When Heᵢ migration in IrSi (iridium monosilicide) (space group Pnma) (along the migration path, He displaces a host Si atom and occupies its site) is calculated with RPBE on rescaled r2SCAN geometries (remark: not checked against measurements; the barrier within one plane is at rougher settings; one hop wasn't confirmed by a DFT saddle, so a barrier may be higher), the migration barrier for diffusion within the (001) plane (without zero-point energy) is 1.28 eV and the migration barrier for diffusion within the (001) plane (with zero-point energy from r2SCAN) is 1.24 eV.